First-principles data

## IrPd₃ intermetallic (I4/mmm), (100) surface plane, 7.8 Å slab
r2SCAN+SOC results
work function: 5.17 eV

## Hf4C2SiGe (P-6m2), (11-20) surface, 8.1 Å film
rMS-RPBEl results
work function: 3.16 eV

## Ag4Cu (C2/c), (001) surface, 9.2 Å film
r2SCAN results
work function: 4.48 eV

## Sc2RhZn (Fm-3m), (110) surface, 6.9 Å film
r2SCAN+rVV10 results
work function: 3.75 eV

## ordered MgZr₀.₅Ti₀.₅ (P4mm), (110) surface plane, 4.2 Å slab
HSE06 results
work function: 3.36 eV

## ordered GeS₀.₂₅Se₀.₇₅, indium-for-germanium substitution (site 1 of 3) in a sheet, site fraction 1/16
PBEsol results
remark: doubtful
work function: 4.09 eV

## orthorhombic MnCoGe, (001) surface plane, 3.5 Å slab
PBEsol+SOC results
work function: 4.47 eV

## WRh₂Co intermetallic (Ama2), (100) surface plane, 8.5 Å slab
BEEF-vdW results
work function: 5.36 eV